Computed values

Calculations on the F_O defect (site 2 of 2) in MoV₂TaO₆ (space group P1, No. 1) (1 in 18) with HSE06 (remark: doubtful) yield a calculated widest DOS gap near the Fermi level EF of 1.204 eV, a calculated HOMO-LUMO energy gap ΔEHL of 1.204 eV, a total spin moment per cell of 8 μ_B and a highest spin moment of any atom of 2.483 μ_B.

With HSE06, we obtain for a neutral Rb-on-Au antisite in RbKAuP (space group Ama2) (32-atom cell) a calculated widest DOS gap near the Fermi level EF of 1.327 eV and a calculated HOMO-LUMO energy gap ΔEHL of 1.327 eV.

Calculations on the V_P⁰ defect in a sheet of AuPS₂ (32-atom cell) with HSE06 yield a calculated widest DOS gap near the Fermi level EF of 1.314 eV, a calculated HOMO-LUMO energy gap ΔEHL of 0.794 eV, a total spin moment per cell of 1 μ_B and a highest spin moment of any atom of 0.255 μ_B.

Calculations on delafossite AgInO2 (space group R-3m) with HSE06 yield a calculated widest DOS gap near the Fermi level EF of 1.641 eV and a calculated HOMO-LUMO energy gap ΔEHL of 1.641 eV. In the lab, it shows a band gap of 2.0 eV.